DFT results

Formula, Space group, System, Theory, Remark, Result, lab value
CrCo, P4/mmm, "(110) surface, 6.9 Å film", DFT (PBEsol), doubtful, density of states within about 0.2 eV of the Fermi level 1.464 states/eV per atom, -
Zn2GaAl3O8, R-3m, "neutral Zn vacancy, 28-atom cell, from the pure elements", DFT (PBE), doubtful: it includes the strain energy of another functional's geometry, formation energy 6.13 eV, -
(100) monoclinic zirconia surface, #14, film thickness 5.1 Å, DFT (PBEsol), -, electron affinity 4.00 eV, ZrO2 (phase not stated): electron affinity = 2.07 eV
NaCuHgI4, P222, -, hybrid DFT (HSE06), -, calculated band gap 1.97 eV, -
zinc-blende GaN, F-43m, "(110) surface, 9.5 Å film", DFT (r2SCAN), -, mean distance to the nearest neighbour 1.902 Å; distance between the film's outermost nuclei 7.994 Å; shortest distance between two atoms 1.840 Å, -
rhombohedral V3BiSb, #166, -, DFT-LDA, -, volume 17.4 Å³/atom, -
rhombohedral boron oxide (B2O3), #167, "two-dimensional structure, 1 layer thick", HSE06@PBE, -, ionization potential 8.66 eV, -
HfTiS2Se2, -, "substitutional Cl on the S site in a sheet, site fraction 1/12", AM05, doubtful: it includes the strain energy of another functional's geometry, substitution energy -0.60 eV, -